Computed values

alpha-Sn, (111) face, hydrogen-terminated film, 7.5 Å thick
functional: GGA-PBE
ionization energy: 4.6 eV